First-principles data

NH<sub>3</sub>_S defect in free-standing single-layer 2H-WS<sub>2</sub>
functional: rev-vdW-DF2
remark: the same atoms are lower as another defect; a lower bound, as the guest's own compounds aren't counted; not checked against measurements
formation energy when neutral (W-rich, with N from N2 gas and H from H2 gas): 0.83 eV
formation energy when neutral (S-rich, with N from N2 gas and H from H2 gas): 2.08 eV